First-principles data

## OH/H-terminated Si(100)-(2×1) (one of each per dimer, all OH on the same side of the dimer row), band of the Si-O stretch of OH bonded to Si (2 modes per cell) at the reacting site before the step O-H* + Hf(NEtMe)4 → O-Hf(NEtMe)3* + HNEtMe, slab model with a cell area of 1.2 nm²
rev-vdW-DF2 results
remark: not checked against measurements
absolute IR intensity A per cell (E-field perpendicular to the surface): 110 km/mol

## a-SiO2 surface at a coverage of 4.1 OH/nm², band of the rock of CH3 bonded to C (mixed with the O-C stretch of CH3 bonded to O; C-C stretch of CH2 bonded to C and Si; the higher in wavenumber of 2 such; one mode per cell) at the reacting site after the step O-H* + Si(nPr)(OMe)3 → O-Si(nPr)(OMe)2* + MeOH, slab model with a cell area of 1.5 nm²
r2SCAN+rVV10 results
remark: not checked against measurements; one small patch, and a learned potential made the glass; the product may have lower forms
absolute IR intensity A per cell (E-field perpendicular to the surface): 0.0 km/mol